First-principles data

* normal Si-Si bond close to the SiO2/Si0.5Ge0.5(001) interface, with the Si0.5Ge0.5 relaxed, 0.7 Å into the Si0.5Ge0.5 from interface 2, total charge 0, reaction: Si-Si + H2 → Si-H + H-Si: HSE06 + transition-state theory with a kT/h prefactor (remark: one path at one site in one model; not checked against measurements) log10 of the ZPE-corrected forward rate constant in s⁻¹ at 125 °C -13.1, log10 of the ZPE-corrected forward rate constant in s⁻¹ at 400 °C -2.2, log10 of the backward rate constant in s⁻¹, including ZPE correction, at 125 °C -0.7, log10 of the backward rate constant in s⁻¹, including ZPE correction, at 400 °C 5.1
* ruthenium metal (Ru) (space group P63/mmc), unsupported 1.17-nm-thick nanosheet with (10-10) faces, made, 10 atomic layers, both faces Ru-terminated and cut 0.78 Å above the next layer, with 8.7 F atoms/nm² adsorbed in an ordered layer on the top face: PBEsol on rescaled r²SCAN geometries (remark: functionals differ widely on its moments) DOS at E_F per conductor atom 1.21 states/(eV atom)
* amorphous GaZnO_x (Ga/Zn = 1/2), Zn atom (bonded to 4 O; 2.49 Å from the defect) at interstitial H (charge +1; as a hydroxyl; nearest metals Zn at 2.4 Å, Ga at 2.4 Å, Zn at 2.5 Å, Zn at 2.7 Å and Ga at 2.9 Å): DFT-r2SCAN (remark: such values missed their lab check; a learned potential made the glass) electric quadrupole interaction constant C_Q(⁶⁷Zn) -43.9 MHz, η (EFG) 0.15
* gas-phase abstraction Mo(PhMe)2 + CH3 → Mo(cyclo[C(CH2)CHCHCHCHCH])(PhMe) + CH4: ωB97X-D3(BJ) Hirshfeld atomic charge of molybdenum in product 1 0.39 e, r_C–H (new bond in product 2) 1.10 Å, C-H Mayer BO (bond formed, product 2) 1.00, Hirshfeld charge of the carbon atom in the second product -0.17 e
* bare Cu(100), ordered monolayer of the thiol C7H8S (R-SH → RS* + ½ H2, R = benzyl), 4.51 molecules per nm², 2 per cell: r²SCAN+rVV10 on rev-vdW-DF2 geometries (remark: not checked against measurements) substrate work function before coating 4.65 eV
* copper dialuminide (CuAl2) (space group I4/mcm), unsupported 1.12-nm-thick nanosheet with (101) faces, made, 18 atomic layers, both faces Al-terminated and cut 0.34 Å above the next Cu layer, with 4.3 F atoms/nm² adsorbed in an ordered layer on the top face: PBEsol on rescaled r²SCAN geometries (remark: this method missed its lab check on elements' work functions) mean work function φ (upper and lower surfaces) 5.01 eV
* ZrSSe (S-Zr-Se from the bottom) on HfSe2 bilayer with both layers on AbC sites, sites lettered from the bottom, anions in capitals, strained to a common lattice: HSE06 on r²SCAN+rVV10 geometries (remark: not checked against measurements) energy of the valence band top at the Gamma point measured from the vacuum level above -6.141 eV, layer-projected weight of the valence band maximum (VBM) on layer 1 from the bottom 99 %, layer-projected weight of the valence band maximum (VBM) on layer 2 from the bottom 1 %, M-valley conduction band edge E_c relative to the vacuum level on the upper side -5.027 eV, layer-projected weight of the conduction band minimum (CBM) on layer 1 from the bottom 9 %, layer-projected weight of the conduction band minimum (CBM) on layer 2 from the bottom 91 %
* corundum (aluminium oxide), (Si_Al + Si_Al) complex, charge -1, spin 1/2, about C3 symmetry, nucleus: O with 4 Al at 1.85 to 1.98 Å, 4.11 Å from the atom with the most spin, mean of 3 alike: DD-PBE0 on HSE06 geometries (remark: this charge is never the stable one) a_iso(¹⁷O) -3.18 MHz, anisotropic part b of the ¹⁷O hyperfine interaction (A∥ = a_iso + 2b) -0.41 MHz, ¹⁷O nuclear quadrupole coupling e²Qq/h 2.25 MHz, Voronoi atomic spin population ρ 0.002 electrons
* bare ZrN(100), ordered monolayer of the amine C12H27N (R-NH2 → RNH2*, R = dodecyl), 4.77 molecules per nm², 1 per cell: optB88-vdW on rev-vdW-DF2 geometries (remark: not checked against measurements; noisy by about 0.05 eV) substrate work function before coating 2.71 eV
* cleavage of the Si–H bond in Si(SiH3)3-H (Si cluster model) by aqueous OH⁻, 1 further explicit water, etchant at 1 mol/L, associative path: PBE0-D3(BJ)/SMD//B3LYP-D4 (remark: this method missed its lab check; with so few waters the separated reactants lie too high, so the etchant seems too reactive) relative Gibbs energy of the pre-reactive complex (25 °C, separated reactants as zero) 29.1 kJ mol⁻¹, free energy of the Si–O bond-forming transition state TS1 relative to the isolated reactants at 25 °C 38.6 kJ mol⁻¹, Gibbs energy of the addition intermediate at 25 °C measured from the isolated reactants 11.5 kJ mol⁻¹, Gibbs free energy of TS2 (Si–H bond cleavage with H transfer) relative to the separated reactants at 25 °C 49.9 kJ mol⁻¹, relative Gibbs energy of the post-reaction complex (25 °C, separated reactants as zero) -53.5 kJ mol⁻¹
* a free-standing (011) film of 8 cation layers cut from polar orthorhombic (Pca21) ZrO2, polar axis c, with 2 H2O taken up on each face and 1 × (H⁺ taken off on the positive face and H⁺ added on the negative face) per 38 Å² cell: PBEsol on r²SCAN+rVV10 geometries (remark: not checked against measurements; the bare film is only metastable) total adsorption energy E_ads of H2O per cell, referenced to the clean film (negative = exothermic) -6.445 eV
* amorphous InZnO_x (In/Zn = 2/1), In atom (bonded to 6 O at 2.11 to 2.40 Å), defect-free, quenched sample 7: r²SCAN with semicore states (remark: such values missed their lab check, which had only other elements; a learned potential made the glass) nuclear quadrupole interaction constant C_Q(¹¹⁵In) -148 MHz